Computed values

Task: estimate the rev-vdW-DF2 result for Al(CH3)3 adsorbed on Mo(110) precovered with 2.3 acac per nm² (1.75 nm² cell, acac: acetylacetonate) (remark: the layer has a lower arrangement that the search missed).
Answer: Bader charge on the adsorbate (net) -0.33 e, adsorption-induced work function change -0.02 eV and upper end of the adsorbate's harmonic vibrational spectrum 3028 cm^-1